Simulation summary

With r²SCAN+U shifted to the HSE06 gap, we obtain for Tb5V2O12 in P-1 (remark: 4f levels left out) a calculated absorption threshold measured from the band-gap energy of 0.00 eV, an E_onset (direct absorption, α = 10/μm) of 1.74 eV, a linear absorption coefficient (direct transitions, 589 nm) of 0.26 per μm and an ideal solar conversion efficiency of a 0.5 micron thick PV cell without phonon-assisted absorption of 11.5 %.

Calculations on Sr4HgSn2 in R-3m with r²SCAN shifted to the HSE06 gap with spin–orbit coupling yield a calculated absorption threshold measured from the band-gap energy of 0.52 eV, an E_onset (direct absorption, α = 10/μm) of 1.02 eV, a linear absorption coefficient (direct transitions, 589 nm) of 67 per μm and an ideal solar conversion efficiency of a 0.5 micron thick PV cell without phonon-assisted absorption of 3.4 %.

With r²SCAN+U+rVV10 shifted to the HSE06 gap, we obtain for tetragonal Rb₂CdCrCl₆ in I4/mmm a calculated absorption threshold measured from the band-gap energy of 0.40 eV, an E_onset (direct absorption, α = 10/μm) of 2.68 eV, a linear absorption coefficient (direct transitions, 589 nm) of 0.00 per μm and an ideal solar conversion efficiency of a 0.5 micron thick PV cell without phonon-assisted absorption of 12.0 %.

Calculations on orthorhombic AgSeH in Aem2 with r²SCAN+rVV10 shifted to the HSE06 gap yield a calculated absorption threshold measured from the band-gap energy of 0.67 eV, an E_onset (direct absorption, α = 10/μm) of 2.94 eV, a linear absorption coefficient (direct transitions, 589 nm) of 0.00 per μm and an ideal solar conversion efficiency of a 0.5 micron thick PV cell without phonon-assisted absorption of 9.5 %.

With r²SCAN+U shifted to the HSE06 gap, we obtain for triclinic Ce₅C₂Cl₉ in P-1 a calculated absorption threshold measured from the band-gap energy of 0.01 eV, an E_onset (direct absorption, α = 10/μm) of 2.56 eV, a linear absorption coefficient (direct transitions, 589 nm) of 0.00 per μm and an ideal solar conversion efficiency of a 0.5 micron thick PV cell without phonon-assisted absorption of 13.5 %.

Calculations on triclinic Li₂AgPdF₆ in P1 with r²SCAN shifted to the HSE06 gap yield a calculated absorption threshold measured from the band-gap energy of 0.10 eV, an E_onset (direct absorption, α = 10/μm) of 2.50 eV, a linear absorption coefficient (direct transitions, 589 nm) of 0.00 per μm and an ideal solar conversion efficiency of a 0.5 micron thick PV cell without phonon-assisted absorption of 14.0 %.

Calculations on BiCuHfS4 in Imma with r²SCAN shifted to the HSE06 gap yield a calculated absorption threshold measured from the band-gap energy of 0.43 eV, an E_onset (direct absorption, α = 10/μm) of 2.43 eV, a linear absorption coefficient (direct transitions, 589 nm) of 4.8 per μm and an ideal solar conversion efficiency of a 0.5 micron thick PV cell without phonon-assisted absorption of 22.1 %.

Calculations on orthorhombic DyWB₄ in Pbam with r²SCAN shifted to the HSE06 gap (remark: 4f levels left out) yield a calculated absorption threshold measured from the band-gap energy of 0.19 eV, an E_onset (direct absorption, α = 10/μm) of 0.95 eV, a linear absorption coefficient (direct transitions, 589 nm) of 55 per μm and an ideal solar conversion efficiency of a 0.5 micron thick PV cell without phonon-assisted absorption of 8.4 %.

Calculations on Na2TlInSe4 in I-4 with r²SCAN+rVV10 shifted to the HSE06 gap yield a calculated absorption threshold measured from the band-gap energy of 0.09 eV, an E_onset (direct absorption, α = 10/μm) of 2.72 eV, a linear absorption coefficient (direct transitions, 589 nm) of 1.8 per μm and an ideal solar conversion efficiency of a 0.5 micron thick PV cell without phonon-assisted absorption of 22.4 %.

With r²SCAN shifted to the HSE06 gap, we obtain for tetragonal Na₂SrEuF₈ in I-4m2 a calculated absorption threshold measured from the band-gap energy of 0.25 eV, an E_onset (direct absorption, α = 10/μm) of 0.86 eV, a linear absorption coefficient (direct transitions, 589 nm) of 9.5 per μm and an ideal solar conversion efficiency of a 0.5 micron thick PV cell without phonon-assisted absorption of 14.6 %.

With r²SCAN+rVV10 shifted to the HSE06 gap, we obtain for rhombohedral Ga₇Te₁₀ in R32 a calculated absorption threshold measured from the band-gap energy of 0.07 eV, an E_onset (direct absorption, α = 10/μm) of 2.58 eV, a linear absorption coefficient (direct transitions, 589 nm) of 1.8 per μm and an ideal solar conversion efficiency of a 0.5 micron thick PV cell without phonon-assisted absorption of 26.0 %.

With r²SCAN shifted to the HSE06 gap with spin–orbit coupling, we obtain for trigonal Rb₂Pb₂AsP in P3m1 a calculated absorption threshold measured from the band-gap energy of 0.08 eV, an E_onset (direct absorption, α = 10/μm) of 1.66 eV, a linear absorption coefficient (direct transitions, 589 nm) of 22 per μm and an ideal solar conversion efficiency of a 0.5 micron thick PV cell without phonon-assisted absorption of 16.8 %.

Calculations on CsAgTe in P-6m2 with r²SCAN+rVV10 shifted to the HSE06 gap yield a calculated absorption threshold measured from the band-gap energy of 0.13 eV, an E_onset (direct absorption, α = 10/μm) of 2.24 eV, a linear absorption coefficient (direct transitions, 589 nm) of 8.3 per μm and an ideal solar conversion efficiency of a 0.5 micron thick PV cell without phonon-assisted absorption of 28.3 %.

With r²SCAN+U shifted to the HSE06 gap, we obtain for trigonal SrCrReO₆ in P312 a calculated absorption threshold measured from the band-gap energy of 0.24 eV, an E_onset (direct absorption, α = 10/μm) of 3.00 eV, a linear absorption coefficient (direct transitions, 589 nm) of 0.00 per μm and an ideal solar conversion efficiency of a 0.5 micron thick PV cell without phonon-assisted absorption of 8.0 %.

With r²SCAN shifted to the HSE06 gap with spin–orbit coupling, we obtain for monoclinic Bi₂SnS₄ in C2/m a calculated absorption threshold measured from the band-gap energy of 0.25 eV, an E_onset (direct absorption, α = 10/μm) of 1.09 eV, a linear absorption coefficient (direct transitions, 589 nm) of 38 per μm and an ideal solar conversion efficiency of a 0.5 micron thick PV cell without phonon-assisted absorption of 11.9 %.

Calculations on rhombohedral AgRuCl₆ in R-3 with r²SCAN shifted to the HSE06 gap yield a calculated absorption threshold measured from the band-gap energy of 0.03 eV, an E_onset (direct absorption, α = 10/μm) of 1.19 eV, a linear absorption coefficient (direct transitions, 589 nm) of 25 per μm and an ideal solar conversion efficiency of a 0.5 micron thick PV cell without phonon-assisted absorption of 30.8 %.

Calculations on monoclinic Li₄NiRuO₆ in C2 with r²SCAN+U shifted to the HSE06 gap yield a calculated absorption threshold measured from the band-gap energy of 0.13 eV, an E_onset (direct absorption, α = 10/μm) of 2.59 eV, a linear absorption coefficient (direct transitions, 589 nm) of 0.00 per μm and an ideal solar conversion efficiency of a 0.5 micron thick PV cell without phonon-assisted absorption of 10.8 %.

With r²SCAN+rVV10 shifted to the HSE06 gap, we obtain for tetragonal Rb₂YbBr₄ in I4/mmm a calculated absorption threshold measured from the band-gap energy of 0.60 eV, an E_onset (direct absorption, α = 10/μm) of 4.13 eV, a linear absorption coefficient (direct transitions, 589 nm) of 0.00 per μm and an ideal solar conversion efficiency of a 0.5 micron thick PV cell without phonon-assisted absorption of 4.9 %.

With r²SCAN+rVV10 shifted to the HSE06 gap, we obtain for monoclinic BiMnIn₂S₆ in P2₁/m a calculated absorption threshold measured from the band-gap energy of 0.09 eV, an E_onset (direct absorption, α = 10/μm) of 2.87 eV, a linear absorption coefficient (direct transitions, 589 nm) of 7.9 per μm and an ideal solar conversion efficiency of a 0.5 micron thick PV cell without phonon-assisted absorption of 30.2 %.

Calculations on RbK2LiPb4 in Cmcm with r²SCAN shifted to the HSE06 gap yield a calculated absorption threshold measured from the band-gap energy of 0.35 eV, an E_onset (direct absorption, α = 10/μm) of 1.14 eV, a linear absorption coefficient (direct transitions, 589 nm) of 49 per μm and an ideal solar conversion efficiency of a 0.5 micron thick PV cell without phonon-assisted absorption of 7.6 %.

With r²SCAN+rVV10 shifted to the HSE06 gap, we obtain for tetragonal BaAgSb in I4₁md a calculated absorption threshold measured from the band-gap energy of 0.32 eV, an E_onset (direct absorption, α = 10/μm) of 1.61 eV, a linear absorption coefficient (direct transitions, 589 nm) of 40 per μm and an ideal solar conversion efficiency of a 0.5 micron thick PV cell without phonon-assisted absorption of 18.4 %.

With r²SCAN+rVV10 shifted to the HSE06 gap, we obtain for trigonal CsPuSnI₆ in P312 a calculated absorption threshold measured from the band-gap energy of 0.10 eV, an E_onset (direct absorption, α = 10/μm) of 4.37 eV, a linear absorption coefficient (direct transitions, 589 nm) of 0.00 per μm and an ideal solar conversion efficiency of a 0.5 micron thick PV cell without phonon-assisted absorption of 8.2 %.

With r²SCAN+rVV10 shifted to the HSE06 gap, we obtain for monoclinic CsTl₂OsCl₈ in P2/m a calculated absorption threshold measured from the band-gap energy of 0.02 eV, an E_onset (direct absorption, α = 10/μm) of 0.95 eV, a linear absorption coefficient (direct transitions, 589 nm) of 6.2 per μm and an ideal solar conversion efficiency of a 0.5 micron thick PV cell without phonon-assisted absorption of 27.3 %.

Calculations on monoclinic Ac₄CuO₇ in C2/m with r²SCAN shifted to the HSE06 gap yield a calculated absorption threshold measured from the band-gap energy of 0.11 eV, an E_onset (direct absorption, α = 10/μm) of 3.15 eV, a linear absorption coefficient (direct transitions, 589 nm) of 0.00 per μm and an ideal solar conversion efficiency of a 0.5 micron thick PV cell without phonon-assisted absorption of 3.0 %.

Calculations on Ca2AlGeAs in P21/m with r²SCAN shifted to the HSE06 gap yield a calculated absorption threshold measured from the band-gap energy of 0.55 eV, an E_onset (direct absorption, α = 10/μm) of 1.82 eV, a linear absorption coefficient (direct transitions, 589 nm) of 20 per μm and an ideal solar conversion efficiency of a 0.5 micron thick PV cell without phonon-assisted absorption of 4.6 %.

With r²SCAN+U shifted to the HSE06 gap, we obtain for monoclinic Yb₂Co₃O₈ in C2 a calculated absorption threshold measured from the band-gap energy of 0.04 eV, an E_onset (direct absorption, α = 10/μm) of 2.67 eV, a linear absorption coefficient (direct transitions, 589 nm) of 0.00 per μm and an ideal solar conversion efficiency of a 0.5 micron thick PV cell without phonon-assisted absorption of 11.8 %.

Calculations on Rb2CoNp3O12 in R-3m with r²SCAN shifted to the HSE06 gap yield a calculated absorption threshold measured from the band-gap energy of 0.02 eV, an E_onset (direct absorption, α = 10/μm) of 3.88 eV, a linear absorption coefficient (direct transitions, 589 nm) of 0.00 per μm and an ideal solar conversion efficiency of a 0.5 micron thick PV cell without phonon-assisted absorption of 4.5 %.

With r²SCAN+rVV10 shifted to the HSE06 gap, we obtain for monoclinic K₃Pr₂DyTe₆ in C2/m (remark: 4f levels left out) a calculated absorption threshold measured from the band-gap energy of 0.80 eV, an E_onset (direct absorption, α = 10/μm) of 2.80 eV, a linear absorption coefficient (direct transitions, 589 nm) of 0.00 per μm and an ideal solar conversion efficiency of a 0.5 micron thick PV cell without phonon-assisted absorption of 6.2 %.

With r²SCAN+rVV10 shifted to the HSE06 gap, we obtain for monoclinic K₂PbNpCl₈ in P2/m a calculated absorption threshold measured from the band-gap energy of 0.41 eV, an E_onset (direct absorption, α = 10/μm) of 4.37 eV, a linear absorption coefficient (direct transitions, 589 nm) of 0.0098 per μm and an ideal solar conversion efficiency of a 0.5 micron thick PV cell without phonon-assisted absorption of 11.6 %.

Calculations on needle-like SrHfSe3 in Pnma with r²SCAN+rVV10 shifted to the HSE06 gap yield a calculated absorption threshold measured from the band-gap energy of 0.93 eV, an E_onset (direct absorption, α = 10/μm) of 2.84 eV, a linear absorption coefficient (direct transitions, 589 nm) of 2.3 per μm and an ideal solar conversion efficiency of a 0.5 micron thick PV cell without phonon-assisted absorption of 13.8 %.

Calculations on ScPSe2S2 in P-1 with r²SCAN+rVV10 shifted to the HSE06 gap yield a calculated absorption threshold measured from the band-gap energy of 0.11 eV, an E_onset (direct absorption, α = 10/μm) of 3.08 eV, a linear absorption coefficient (direct transitions, 589 nm) of 0.00 per μm and an ideal solar conversion efficiency of a 0.5 micron thick PV cell without phonon-assisted absorption of 14.1 %.

With r²SCAN+U shifted to the HSE06 gap, we obtain for orthorhombic Gd₃UO₄Cl₄ in Pmm2 a calculated absorption threshold measured from the band-gap energy of 0.65 eV, an E_onset (direct absorption, α = 10/μm) of 6.46 eV, a linear absorption coefficient (direct transitions, 589 nm) of 0.00 per μm and an ideal solar conversion efficiency of a 0.5 micron thick PV cell without phonon-assisted absorption of 6.4 %.